Compound, Space group, Method, Result
rhombohedral OZr4, R-3, DFT (r2SCAN), plasma frequency 1.70 eV; rms Fermi velocity 2.55 ×10⁵ m/s; resistivity times mean free path 46.4 ×10⁻¹⁶ Ω m²; lowest plasma frequency 1.56 eV; highest plasma frequency 1.94 eV; resistivity times mean free path along best axis 34.8 ×10⁻¹⁶ Ω m²
orthorhombic LaRhZn, Pnma, DFT (r2SCAN), plasma frequency 3.66 eV; rms Fermi velocity 4.72 ×10⁵ m/s; resistivity times mean free path 18.4 ×10⁻¹⁶ Ω m²; lowest plasma frequency 3.05 eV; highest plasma frequency 4.20 eV; resistivity times mean free path along best axis 13.5 ×10⁻¹⁶ Ω m²
tetragonal Al3Cu12Ge, P4/mmm, DFT (r2SCAN), plasma frequency 7.61 eV; rms Fermi velocity 9.96 ×10⁵ m/s; resistivity times mean free path 8.68 ×10⁻¹⁶ Ω m²; lowest plasma frequency 7.30 eV; highest plasma frequency 7.77 eV; resistivity times mean free path along best axis 8.30 ×10⁻¹⁶ Ω m²
YTe, P63/mmc, r2SCAN+rVV10, plasma frequency 2.39 eV; rms Fermi velocity 4.01 ×10⁵ m/s; resistivity times mean free path 39.8 ×10⁻¹⁶ Ω m²; lowest plasma frequency 2.06 eV; highest plasma frequency 2.54 eV; resistivity times mean free path along best axis 38.0 ×10⁻¹⁶ Ω m²
orthorhombic Bi2SrZn, Pnma, r2SCAN+rVV10, plasma frequency 1.61 eV; rms Fermi velocity 5.39 ×10⁵ m/s; resistivity times mean free path 128 ×10⁻¹⁶ Ω m²; lowest plasma frequency 0.65 eV; highest plasma frequency 2.31 eV; resistivity times mean free path along best axis 72.8 ×10⁻¹⁶ Ω m²
orthorhombic Pt5Sc3, Cmmm, DFT (r2SCAN), plasma frequency 3.89 eV; rms Fermi velocity 4.70 ×10⁵ m/s; resistivity times mean free path 16.3 ×10⁻¹⁶ Ω m²; lowest plasma frequency 3.08 eV; highest plasma frequency 4.46 eV; resistivity times mean free path along best axis 13.0 ×10⁻¹⁶ Ω m²
tetragonal BiCa2Pd4Sb3, P-4m2, DFT (r2SCAN), plasma frequency 4.01 eV; rms Fermi velocity 6.30 ×10⁵ m/s; resistivity times mean free path 19.9 ×10⁻¹⁶ Ω m²; lowest plasma frequency 3.67 eV; highest plasma frequency 4.18 eV; resistivity times mean free path along best axis 18.1 ×10⁻¹⁶ Ω m²
Sr8CuGa2, C2/m, DFT (r2SCAN), plasma frequency 1.29 eV; rms Fermi velocity 1.94 ×10⁵ m/s; resistivity times mean free path 63.4 ×10⁻¹⁶ Ω m²; lowest plasma frequency 1.11 eV; highest plasma frequency 1.47 eV; resistivity times mean free path along best axis 54.6 ×10⁻¹⁶ Ω m²
TaRh2Cu, Fm-3m, DFT (r2SCAN), plasma frequency 3.48 eV; rms Fermi velocity 5.24 ×10⁵ m/s; resistivity times mean free path 23.4 ×10⁻¹⁶ Ω m²
tetragonal Ir2MnW, P4/mmm, DFT (r2SCAN), plasma frequency 5.72 eV; rms Fermi velocity 5.60 ×10⁵ m/s; resistivity times mean free path 9.28 ×10⁻¹⁶ Ω m²; lowest plasma frequency 5.70 eV; highest plasma frequency 5.77 eV; resistivity times mean free path along best axis 8.97 ×10⁻¹⁶ Ω m²
A15 IrTi3, -, DFT (r2SCAN), plasma frequency 3.23 eV; rms Fermi velocity 2.59 ×10⁵ m/s; resistivity times mean free path 13.0 ×10⁻¹⁶ Ω m²; spin polarisation of current 9 %
hexagonal Al4Nb5, P6_3/mcm, DFT (r2SCAN), plasma frequency 2.65 eV; rms Fermi velocity 3.00 ×10⁵ m/s; resistivity times mean free path 22.3 ×10⁻¹⁶ Ω m²; lowest plasma frequency 2.53 eV; highest plasma frequency 2.89 eV; resistivity times mean free path along best axis 19.7 ×10⁻¹⁶ Ω m²
orthorhombic GaNb8, Fmmm, DFT (r2SCAN), plasma frequency 3.72 eV; rms Fermi velocity 3.29 ×10⁵ m/s; resistivity times mean free path 12.5 ×10⁻¹⁶ Ω m²; lowest plasma frequency 3.24 eV; highest plasma frequency 3.95 eV; resistivity times mean free path along best axis 11.3 ×10⁻¹⁶ Ω m²
Ru5Pt7, Cm, DFT (r2SCAN), plasma frequency 4.46 eV; rms Fermi velocity 3.51 ×10⁵ m/s; resistivity times mean free path 9.50 ×10⁻¹⁶ Ω m²; lowest plasma frequency 3.86 eV; highest plasma frequency 4.95 eV; resistivity times mean free path along best axis 7.72 ×10⁻¹⁶ Ω m²
orthorhombic La5Y3, Pmmm, DFT (r2SCAN), plasma frequency 2.60 eV; rms Fermi velocity 2.77 ×10⁵ m/s; resistivity times mean free path 22.3 ×10⁻¹⁶ Ω m²; lowest plasma frequency 1.82 eV; highest plasma frequency 3.02 eV; resistivity times mean free path along best axis 16.3 ×10⁻¹⁶ Ω m²
hexagonal IrSe2Ti6, P-62m, DFT (r2SCAN), plasma frequency 3.15 eV; rms Fermi velocity 3.37 ×10⁵ m/s; resistivity times mean free path 17.7 ×10⁻¹⁶ Ω m²; lowest plasma frequency 2.04 eV; highest plasma frequency 4.62 eV; resistivity times mean free path along best axis 8.54 ×10⁻¹⁶ Ω m²
tetragonal Bi4La2Ni, P-4m2, r2SCAN+rVV10, plasma frequency 3.79 eV; rms Fermi velocity 5.33 ×10⁵ m/s; resistivity times mean free path 19.9 ×10⁻¹⁶ Ω m²; lowest plasma frequency 1.31 eV; highest plasma frequency 4.54 eV; resistivity times mean free path along best axis 14.0 ×10⁻¹⁶ Ω m²
monoclinic NiPd3Ti, C2/m, DFT (r2SCAN), plasma frequency 3.41 eV; rms Fermi velocity 3.46 ×10⁵ m/s; resistivity times mean free path 16.4 ×10⁻¹⁶ Ω m²; lowest plasma frequency 3.01 eV; highest plasma frequency 3.86 eV; resistivity times mean free path along best axis 13.6 ×10⁻¹⁶ Ω m²
monoclinic La2LiTe4, P2_1/m, r2SCAN+rVV10, plasma frequency 3.25 eV; rms Fermi velocity 11.4 ×10⁵ m/s; resistivity times mean free path 57.4 ×10⁻¹⁶ Ω m²; lowest plasma frequency 0.63 eV; highest plasma frequency 5.56 eV; resistivity times mean free path along best axis 20.9 ×10⁻¹⁶ Ω m²
Au2Sb, Cmcm, DFT (r2SCAN), plasma frequency 7.24 eV; rms Fermi velocity 10.5 ×10⁵ m/s; resistivity times mean free path 10.7 ×10⁻¹⁶ Ω m²; lowest plasma frequency 6.86 eV; highest plasma frequency 7.82 eV; resistivity times mean free path along best axis 9.56 ×10⁻¹⁶ Ω m²
Sc3MnGa3Ge2, P-62m, DFT (r2SCAN), plasma frequency 1.90 eV; rms Fermi velocity 2.01 ×10⁵ m/s; resistivity times mean free path 31.1 ×10⁻¹⁶ Ω m²; lowest plasma frequency 1.71 eV; highest plasma frequency 2.22 eV; resistivity times mean free path along best axis 23.8 ×10⁻¹⁶ Ω m²
monoclinic FeHf4NiP2, Pm, DFT (r2SCAN), plasma frequency 2.51 eV; rms Fermi velocity 2.78 ×10⁵ m/s; resistivity times mean free path 23.8 ×10⁻¹⁶ Ω m²; lowest plasma frequency 1.53 eV; highest plasma frequency 3.41 eV; resistivity times mean free path along best axis 13.7 ×10⁻¹⁶ Ω m²
La2Pd5Cu5, Pmmm, DFT (r2SCAN), plasma frequency 4.20 eV; rms Fermi velocity 5.56 ×10⁵ m/s; resistivity times mean free path 16.3 ×10⁻¹⁶ Ω m²; lowest plasma frequency 3.20 eV; highest plasma frequency 5.58 eV; resistivity times mean free path along best axis 9.75 ×10⁻¹⁶ Ω m²
tetragonal Hf4IrNi, I422, DFT (r2SCAN), plasma frequency 2.63 eV; rms Fermi velocity 1.95 ×10⁵ m/s; resistivity times mean free path 16.2 ×10⁻¹⁶ Ω m²; lowest plasma frequency 2.52 eV; highest plasma frequency 2.84 eV; resistivity times mean free path along best axis 16.2 ×10⁻¹⁶ Ω m²